{"formula": "trigonal HfCrN₂", "sg": "P3̄m1", "xc": "MACE-MPA-0 (machine-learned potential)", "shear modulus (Hill average) [GPa]": 83.95, "Young's modulus (Hill average) [GPa]": 211.4, "elastic constant C11 [GPa]": 260.5, "elastic constant C12 [GPa]": 37.05, "elastic constant C13 [GPa]": 96.77, "elastic constant C33 [GPa]": 385.7}
{"formula": "tetragonal CsKMnF₄", "sg": "I4mm", "xc": "CHGNet 0.3.0+D3(BJ) (machine-learned potential)", "shear modulus (Hill average) [GPa]": 13.97, "Young's modulus (Hill average) [GPa]": 37.29, "elastic constant C11 [GPa]": 70.68, "elastic constant C12 [GPa]": 23.50, "elastic constant C13 [GPa]": 22.30, "elastic constant C33 [GPa]": 60.82}
{"formula": "monoclinic In₃Cu₅O₄", "sg": "C2/m", "xc": "MACE-MPA-0 (machine-learned potential)", "shear modulus (Hill average) [GPa]": 6.16, "Young's modulus (Hill average) [GPa]": 17.85}
{"formula": "tetragonal ordered LiCl₀.₂Br₀.₈", "sg": "I4/mmm", "xc": "SevenNet-l3i5 (machine-learned potential)", "shear modulus (Hill average) [GPa]": 15.82, "Young's modulus (Hill average) [GPa]": 39.95, "elastic constant C11 [GPa]": 51.42, "elastic constant C12 [GPa]": 14.13, "elastic constant C13 [GPa]": 19.54, "elastic constant C33 [GPa]": 42.94}
{"formula": "wurtzite GaAs", "xc": "PET-OMat-S (machine-learned potential)", "shear modulus (Hill average) [GPa]": 37.88, "Young's modulus (Hill average) [GPa]": 93.28, "energy relative to the zinc blende structure [meV/atom]": 3.94, "Poisson's ratio (Hill average)": 0.231, "Vickers hardness (empirical estimate) [GPa]": 5.720, "longitudinal speed of sound in a polycrystal [km/s]": 4.635, "observed": "GaAs (F-43m): Young's modulus = 118 GPa, Poisson's ratio = 0.24, longitudinal speed of sound = 5.24 km/s; GaAs (cubic, F-43m): Knoop hardness = 7.35 GPa (298 K); GaAs (phase not stated): shear modulus = 46.6 GPa (isotropic average)"}
{"formula": "rhombohedral Ru₄PbSi₃", "sg": "R3", "xc": "GGA-PBEsol", "remark": "doubtful", "shear modulus (Hill average) [GPa]": 83.82, "Young's modulus (Hill average) [GPa]": 219.8, "elastic constant C11 [GPa]": 317.7, "elastic constant C12 [GPa]": 146.1, "elastic constant C13 [GPa]": 129.2, "elastic constant C33 [GPa]": 300.5}
{"formula": "rhombohedral ordered K₀.₅Na₂Li₀.₅Sb", "sg": "R3̄m", "xc": "SevenNet-0+D3(BJ) (machine-learned potential)", "shear modulus (Hill average) [GPa]": 8.59, "Young's modulus (Hill average) [GPa]": 22.58, "elastic constant C11 [GPa]": 37.29, "elastic constant C12 [GPa]": 18.25, "elastic constant C13 [GPa]": 11.91, "elastic constant C33 [GPa]": 28.22}
{"formula": "monoclinic ordered Sc₀.₅In₀.₅N", "sg": "Cm", "xc": "SevenNet-0 (machine-learned potential)", "shear modulus (Hill average) [GPa]": 42.53, "Young's modulus (Hill average) [GPa]": 115.3, "Poisson's ratio (Hill average)": 0.355, "longitudinal speed of sound in a polycrystal [km/s]": 6.091, "transverse speed of sound in a polycrystal [km/s]": 2.886, "elastic Debye temperature [K]": 389.7}
{"formula": "PbTiO3", "sg": "Pm-3m", "case": "at 5 GPa", "xc": "GGA-PBE", "shear modulus (Hill average) [GPa]": 100.3, "Young's modulus (Hill average) [GPa]": 256.7, "elastic constant C11 [GPa]": 319.2, "elastic constant C12 [GPa]": 131.9, "elastic constant C44 [GPa]": 105.0, "observed": "PbTiO3 (P4mm) at ambient pressure: Young's modulus = 81 GPa (298 K); PbTiO3 (cubic paraelectric, Pm-3m) at ambient pressure: C11 = 234 GPa (783 K), C44 = 62 GPa (783 K)"}
{"formula": "orthorhombic Fe₃Co₂Ni₇", "sg": "Pmmm", "xc": "MACE-MPA-0 (machine-learned potential)", "shear modulus (Hill average) [GPa]": 99.91, "Young's modulus (Hill average) [GPa]": 257.2}
{"formula": "monoclinic B₂NP", "sg": "Cm", "xc": "SevenNet-0+D3(BJ) (machine-learned potential)", "shear modulus (Hill average) [GPa]": 79.17, "Young's modulus (Hill average) [GPa]": 202.5, "Poisson's ratio (Hill average)": 0.279, "longitudinal speed of sound in a polycrystal [km/s]": 9.260, "transverse speed of sound in a polycrystal [km/s]": 5.126, "elastic Debye temperature [K]": 812.1}
{"formula": "hexagonal Th₂PtAu₃", "sg": "P6̄m2", "xc": "MACE-MPA-0 (machine-learned potential)", "shear modulus (Hill average) [GPa]": 10.21, "Young's modulus (Hill average) [GPa]": 29.71, "elastic constant C11 [GPa]": 166.8, "elastic constant C12 [GPa]": 159.5, "elastic constant C13 [GPa]": 80.47, "elastic constant C33 [GPa]": 109.5}